Q: What does HSE06 on r2SCAN geometries give for an O atom (bonded to 2 In and 2 Ga; 3.97 Å from the defect) at an O vacancy holding one H (charge -1; as H on metal; the missing O was bonded to 2 In and 2 Zn; nearest metals In at 1.7 Å, Zn at 1.9 Å, In at 2.1 Å, Zn at 2.4 Å and Ga at 3.4 Å) in a-InGaZnO<sub>4</sub> obtained at a quenching rate of 3 K ps⁻¹ (remark: such values missed their lab check; a learned potential made the glass; it may ionize in a larger cell; metals trap two of the electrons, and in HSE06 such forms are almost never as stable as charge +1)?
A: The ¹⁷O quadrupole coupling constant (C_Q) is -2.64 MHz.

Q: What does r2SCAN with semicore states give for an O atom (bonded to 2 In, 1 Ga and 1 Zn at 1.85 to 2.36 Å) in non-crystalline In–Ga–Zn oxide with [In]:[Ga]:[Zn] = 2:3:1 (defect-free, quenched sample 3) (remark: such values missed their lab check; a learned potential made the glass)?
A: The ¹⁷O quadrupole coupling constant (C_Q) is 4.05 MHz.

Q: What does LAK on r2SCAN geometries give for an O atom (bonded to 2 In and 2 Zn at 1.89 to 2.21 Å) in amorphous In-Zn oxide (In:Zn = 2:1) (defect-free, quenched sample 4) (remark: such values missed their lab check; a learned potential made the glass)?
A: The ¹⁷O quadrupole coupling constant (C_Q) is -2.03 MHz.

Task: estimate the r²SCAN result for an O atom (bonded to 2 In and 1 Zn; to 3 In and 1 Zn without the defect; 2.92 Å from the defect) at interstitial H (charge -1; as H on metal; nearest metals Zn at 1.7 Å, In at 2.2 Å, In at 2.4 Å, Zn at 3.1 Å and In at 3.1 Å) in amorphous In-Zn-O with In:Zn = 5:1 (remark: such values missed their lab check; a learned potential made the glass; usually not the lowest form at this charge; includes a lasting rearrangement of the glass; the sign means little, as η is near 1).
Answer: ¹⁷O quadrupole coupling constant (C_Q) 5.19 MHz and asymmetry parameter η of the electric field gradient tensor 0.92